First-principles data

| Formula | Symmetry | System | Theory | Remark | Electron effective mass [electron masses] | experiment |
|---|---|---|---|---|---|---|
| cadmium zinc oxide (CdZn4O5) | Immm, orthorhombic | - | DFT (r2SCAN) | - | 0.19 | - |
| radium lead chloride (RaPbCl6) | R-3, rhombohedral | in the unit cell of RaSnCl6 | hybrid DFT (HSE06) | - | 0.64 | - |
| potassium lithium tin iodide (KLiSn4I10) | I422, tetragonal | - | optB88-vdW | doubtful | 0.36 | - |
| C4H9PO4S | Pc | +1% uniaxial strain along [001] | rVV10 | doubtful | 3.50 | - |
| BN | Fmm2 | +1.5% shear strain between [100] and [010] | GFN1-xTB (tight binding) | - | 0.95 | - |
| PbAg2GeO4 | I222, orthorhombic | pressurized to 4 GPa | mTASK | - | 0.69 | - |
| lead copper fluoride (PbCuF4) | C2/m, monoclinic | - | DFT-PBEsol | - | 1.91 | - |
| TeSe3O | P1, triclinic | -1.5% isotropic strain within the (001) plane | DFT-PBEsol | - | 0.72 | - |
| 3R-gallium(II) selenide | - | uniaxial [11-20] strain of +1.5% | rev-vdW-DF2 | - | 0.09 | unstrained GaSe (hexagonal, P63/mmc): electron mass 0.5 m_e (in the basal plane) |
| Ga2Al3AsSb4 | Cm, monoclinic | uniaxial [010] strain of -2% | HLE17 | - | 0.06 | - |
| MgIn2SiO6 | R-3, rhombohedral | in the unit cell of MgY2SiO6 | DFT (r2SCAN) | - | 0.31 | - |
| hafnium trisulfide | P21/m, monoclinic | - | rev-vdW-DF2 | - | 0.64 | - |